Compound  Symmetry  Case  Theory  Result
AlSnO4B  Pnma, No. 62  -  DFT-r2SCAN  theoretical density 4.60 g/cm³; E_compound − E_competing phases -26 meV per atom; E_coh per atom 6.03 eV per atom
BaB2C5  Pm  -  DFT-r2SCAN  magnetic moment per atom 0.00 μB per atom
AgLiS  Cmcm, No. 63  -  vdW-DF-cx  ΔEf -0.62 eV per atom
AgPb3BiTe5  R3m  temperature: 600  self-consistent phonons (a learned potential corrected by r2SCAN+rVV10, on DFT's structure as the potential relaxed it when warm)  lowest static phonon frequency in the supercell at 600 K (SCPH, r2SCAN-corrected potential) 6 cm⁻¹; static-limit frequency of the lowest-lying mode that doubles the unit cell, from SCPH at 600 K with a machine-learned potential corrected to the r2SCAN level 6 cm⁻¹; static frequency of the lowest Γ-point optical phonon at 600 K from SCPH with an r2SCAN-corrected potential 23 cm⁻¹; static frequency of the lowest zone-center optical phonon, if polar, at 600 K (SCPH, r2SCAN-corrected potential) 23 cm⁻¹; anharmonicity measure σ at 600 K from SCPH with an r2SCAN+rVV10-corrected potential 0.51; vibrational contribution to the free energy at 600 K by SCPH with an interatomic potential corrected to the r2SCAN level -284.7 meV per atom